Simulation summary

r2SCAN meta-GGA run on low-density amorphous InGaZnO4 (4.75 g/cm³), 11 O atoms (those within 4 Å of the defect) at an O vacancy (charge 0; the missing O was bonded to 1 In, 1 Ga and 2 Zn; nearest metals Zn at 2.1 Å, Ga at 2.2 Å, In at 2.3 Å, Zn at 2.4 Å and Zn at 3.0 Å) (remark: not checked against measurements; a learned potential made the glass) finished: average O 1s XPS binding-energy shift (initial-state approximation, referenced to the same atoms without the defect) = -0.14 eV